Simulation summary

With PBEsol, we obtain for NiFeLa₄O₈ (C2/m, #12) (remark: doubtful: the cell and its end members may not have kept one structure) a mixing enthalpy with respect to Cmce La₂NiO₄ and Cmce La₂FeO₄ of 2.819 meV per atom.